Compound & System & Method & Remark & Result \\
\hline
OH-terminated amorphous Al2O3 (7.2 OH nm⁻²) & Ti atom (bonded to 4 I, and to 2 O of the surface) of intact adsorbed TiI4, at a coverage of 0.90/nm² & r²SCAN ΔSCF on r²SCAN+rVV10 geometries & its lab check passed, but had no case like this; one small patch, and a learned potential made the glass; the surface is metastable, as it has a lower form; partly dissociated, with a bond stretched by over 18%; its calibration, in a metal, may not carry over; a bond of the surface opens; less sure for a transition metal in a compound & core-level Ti 2p3/2 binding energy (from the vacuum level of the adsorbate-free surface, calibrated to one measured line) 462.05 eV \\
bare RuAl(110) & Ti atom (in Br3Ti; bonded to 3 Br, and to Ru and 2 Al of the surface) of reacted TiBr4 (split into Br3Ti (on Al and Ru) and Br (on Ru)), coverage 1.00 per nm² & r²SCAN ΔSCF on r²SCAN+rVV10 geometries & its lab check passed, but had no case like this; its calibration, in a metal, may not carry over; other products may be lower; less sure for a transition metal in a compound & core-level Ti 2p3/2 binding energy (from the Fermi level, calibrated to one measured line) 454.57 eV \\